Simulation summary

Compound & Case & Theory & Remark & Result \\
\hline
surface reaction Ir(acetylacetonate)* + H* → Ir* + acetylacetone* on Ir(211) & Hacac: acetylacetone (enol), acac: acetylacetonate & rev-vdW-DF2 & the saddle is only one stage's, and another may be higher; DFT didn't follow the whole path & TS O···H distance (bond formation) 1.37 Å; abs(ν_imag) at the TS, rigid slab 1167 cm^-1; net Bader charge on the adsorbate in the activated complex -0.15 e \\
the reaction CH3CH2OH* → CH3CH2O* + H* on Ru(0001) precovered with 1.3 dmpd per nm² & 1.59 nm² cell, dmpd: 2,4-dimethylpentadienyl & rev-vdW-DF2 & - & breaking O-H bond distance at the TS 1.42 Å; abs(ν_imag) at the TS, rigid slab 1146 cm^-1; net Bader charge on the adsorbate in the activated complex -0.41 e; ZPVE correction to the forward barrier height -0.23 eV \\
the reaction H2O2* → OOH* + H* on Rh(111) precovered with 9.9 CO per nm² & 1.01 nm² cell & rev-vdW-DF2 & - & breaking O-H bond distance at the TS 1.54 Å; abs(ν_imag) at the TS, rigid slab 696 cm^-1; net Bader charge on the adsorbate in the activated complex -0.21 e; ZPVE correction to the forward barrier height -0.20 eV \\